Simulation summary

According to r2SCAN+rVV10, a free-standing (100) film of 8 cation layers cut from monoclinic (P21/c) HfO2 (bare) (remark: this method missed its lab check) has an interlayer relaxation between cation layers 1 and 2 relative to the bulk (numbered from the surface, averaged over both faces) of -2.2 %, an interlayer relaxation between cation layers 2 and 3 relative to the bulk (numbered from the surface, averaged over both faces) of 0.2 %, an interlayer relaxation between cation layers 3 and 4 relative to the bulk (numbered from the surface, averaged over both faces) of -0.1 % and an interlayer relaxation between cation layers 4 and 5 relative to the bulk (numbered from the surface, averaged over both faces) of 0.1 %.
At the r2SCAN+rVV10 level, a free-standing (011) film of 5 cation layers cut from non-polar orthorhombic (Pbcn) Hf0.5Zr0.5O2 (indexed on a 4.9 × 5.7 × 5.2 Å cell, Hf and Zr in alternate planes, bare) (remark: this method missed its lab check; it may have no barrier to the lower form; only metastable) shows a percent change in the distance between cation planes 1 and 2 with respect to the bulk (counting from the side with the higher vacuum level) of -7.5 %, a percent change in the distance between cation planes 2 and 3 with respect to the bulk (counting from the side with the higher vacuum level) of 0.0 %, a percent change in the distance between cation planes 3 and 4 with respect to the bulk (counting from the side with the higher vacuum level) of 2.2 % and a percent change in the distance between cation planes 4 and 5 with respect to the bulk (counting from the side with the higher vacuum level) of -9.5 %.
According to r2SCAN+rVV10, a free-standing (110) slab of tetragonal (P42/nmc) ZrO₂ with 3 cation layers (indexed on a 3.6 × 3.6 × 5.2 Å cell, bare) (remark: this method missed its lab check; the film left that phase as it relaxed, and what it became depends on the search) has an interlayer relaxation between cation layers 1 and 2 relative to the bulk (numbered from the surface, averaged over both faces) of 6.7 %.